Simulation summary

compound	functional	remark	diffusion barrier of the Nb_RuV_Ru pair along [1$\bar{2}$10] [eV]	diffusion barrier of the Nb_RuV_Ru pair along [10$\bar{1}$$\bar{2}$] [eV]
Nb transport along the (10$\bar{1}$1)/[1$\bar{2}$10] symmetric tilt grain boundary in hexagonal close-packed Ru	PBEsol	the same calculation in r2SCAN missed its lab check	2.00	2.76